Simulation summary

Within LAK on r2SCAN geometries, an O atom (bonded to 2 Ga and 1 Zn at 1.87 to 1.94 Å) in amorphous InGaZnO4 of low density (5.53 g/cm³) (defect-free, quenched sample 4) (remark: such values missed their lab check; a learned potential made the glass) is found to have a ¹⁷O quadrupole coupling constant (C_Q) of 5.04 MHz.